DFT results

* ordered Ta0.5Nb0.5B (Pmc2_1): DFT (PBE) E_f -0.81 eV atom⁻¹
* PbO (plumbous oxide) (R3m): HSE06+D3 E_f -0.84 eV atom⁻¹; vs expt.: PbO (litharge, P4/nmm): formation enthalpy = -51.5 kcal/mol (298 K)